Simulation summary

- Mg2VCl6 (C2/m): r²SCAN+U+rVV10 net spin moment 0.00 μB/atom